According to PET-OMat-S (machine-learned potential), IrCo3Ni2 (P-3m1, trigonal) has a bulk modulus of 219 GPa. According to PBE, neutral V(Al) in ScAlN2 (P4/mmm, tetragonal) (32 atoms per supercell) has a calculated widest gap near the Fermi level of 0.702 eV and a calculated gap between filled and empty levels of 0.000 eV. According to HSE06, the (0001) surface plane of Al2S3 (R-3c, rhombohedral) (t_film = 10.9 Å) has an electron affinity of 5.4 eV. According to CHGNet 0.3.0 (machine-learned potential), the (100) surface plane of CaMn2Ge2 (I4/mmm, tetragonal) (t_film = 5.9 Å) has a surface energy of 0.9 J/m2.